Calculated properties

According to r2SCAN+D3(BJ), LaHF2 (R3m) has a hole mass (harmonic mean over directions) of 2.723 m_e. At the r2SCAN level, CsMg₄As₃ (P4/mmm, #123) shows a hole mass (harmonic mean over directions) of 1.023 m_e. According to PBEsol, AuBi₃O₆ (P2/m, #10) (remark: doubtful: two programs disagree under PBEsol) has a hole mass (harmonic mean over directions) of 1.323 m_e. At the TM level, MgZnC4N4S4 (I-4) (remark: doubtful: it relaxed to a cell whose proportions differ from the given one's by over 8%) shows a hole mass (harmonic mean over directions) of 8.298 m_e.